Simulation summary

formula & space group & case & functional & result \\
\hline
ordered WS$_{1.5}$Te$_{0.5}$ & C2/m & two-dimensional structure, 4 ML & BEEF-vdW & hole effective mass (harmonic mean over directions) 0.711 m0 \\
TaMo$_3$Se$_6$Te$_2$ & P1 & - & r2SCAN+D3(BJ) & unit-cell parameter a 3.397 angstrom; cell length b 5.886 angstrom; lattice parameter c 13.67 angstrom \\